DFT results

the reaction Mo(PhMe)2* + O* → Mo(cyclo[C(CH2)CHCHCHCHCH])(PhMe)* + OH* on Mo(110) | RPBE//rev-vdW-DF2 | activation energy relative to the separately adsorbed reactants: 1.37 eV
Ti(CH$_{3}$)$_{2}$(a) + H(a) → Ti(CH$_{3}$)(a) + CH$_{4}$(a) step on the Si termination of TiSi(210) (axis lengths b < c < a) | optB88-vdW//rev-vdW-DF2 (remark: the same calculation in rev-vdW-DF2 missed its lab check; the saddle is only one stage's, and another may be higher; a lower minimum lies just before the saddle; DFT didn't follow the whole path) | activation energy relative to the separately adsorbed reactants: 0.75 eV
CCHCCHO* + O* → CCHCCO* + OH* on Ru(10-15) | rev-vdW-DF2 (remark: this method missed its lab check; a much lower path may exist) | activation energy relative to the separately adsorbed reactants: 2.22 eV
the reaction CCHCHO* + O* → CCHCO* + OH* on Ir(111) | optB88-vdW//rev-vdW-DF2 (remark: the same calculation in rev-vdW-DF2 missed its lab check) | activation energy relative to the separately adsorbed reactants: 1.93 eV
elementary step Al(C$_{2}$H$_{5}$)$_{3}$* + TiCl$_{4}$* → Al(C$_{2}$H$_{5}$)$_{3}$Cl* + TiCl$_{3}$* on the Al-terminated (110) surface of γ-TiAl | optB88-vdW//rev-vdW-DF2 (remark: the same calculation in rev-vdW-DF2 missed its lab check) | activation energy relative to the separately adsorbed reactants: 0.98 eV
IrCl(CO)$_{3}$* + H* → Ir(CO)$_{3}$* + HCl* on IrAl(110) (Al/Ir termination) | RPBE//rev-vdW-DF2 (remark: an earlier saddle may be higher) | activation energy relative to the separately adsorbed reactants: 0.61 eV
Al(C$_{2}$H$_{5}$)$_{2}$* + TaCl$_{5}$* → Al(C$_{2}$H$_{5}$)$_{2}$Cl* + TaCl$_{4}$* step on the (110) surface of Al$_{3}$Ta with Al termination | RPBE//rev-vdW-DF2 | activation energy relative to the separately adsorbed reactants: 0.37 eV
CH$_{3}$CH(CH$_{3}$)NC(CH$_{3}$)O* + O* → CH$_{3}$C(CH$_{3}$)NC(CH$_{3}$)O* + OH* on Cu(111) | rev-vdW-DF2 (remark: this method missed its lab check) | activation energy relative to the separately adsorbed reactants: 0.91 eV
reaction NH* + O* → OH* + N* on Mo/N-terminated β-Mo2N(001) | r2SCAN+rVV10//rev-vdW-DF2 (remark: the same calculation in rev-vdW-DF2 missed its lab check; the barrier may be too low, as DFT didn't follow the whole path; a much lower path may exist) | activation energy relative to the separately adsorbed reactants: 1.19 eV
CH$_{3}$C* + O* → CH$_{2}$C* + OH* on Ni(111) | r2SCAN+rVV10//rev-vdW-DF2 (remark: the same calculation in rev-vdW-DF2 missed its lab check) | activation energy relative to the separately adsorbed reactants: 1.22 eV
the reaction CH2CHCCH2* + O* → CH2CHCCH* + OH* on Rh(211) | r2SCAN+rVV10//rev-vdW-DF2 (remark: the same calculation in rev-vdW-DF2 missed its lab check; the slab's lower magnetic state isn't used) | activation energy relative to the separately adsorbed reactants: 0.94 eV
the reaction HCl* + O* → OH* + Cl* on Si-terminated C49-TiSi2(021) (axes a < c < b) | r2SCAN+rVV10//rev-vdW-DF2 (remark: the same calculation in rev-vdW-DF2 missed its lab check; the top lies below the separated reactants or products) | activation energy relative to the separately adsorbed reactants: -0.10 eV
surface step WBr5* + SiCl3* → WBr4* + SiBrCl3* on the silicon-terminated (112) face of tetragonal WSi2 | optB88-vdW//rev-vdW-DF2 (remark: the same calculation in rev-vdW-DF2 missed its lab check; further bonds break past the saddle) | activation energy relative to the separately adsorbed reactants: 1.42 eV
reaction Nb(N(CH3)2)* + H* → Nb* + HN(CH3)2* on Si-terminated NbSi2(10-12) | RPBE//rev-vdW-DF2 | activation energy relative to the separately adsorbed reactants: 1.96 eV
conversion of H$_{2}$O* + O* into 2 OH* on the W(110) slab | r2SCAN+rVV10//rev-vdW-DF2 (remark: the same calculation in rev-vdW-DF2 missed its lab check; a lower minimum lies just before the saddle) | activation energy relative to the separately adsorbed reactants: 0.33 eV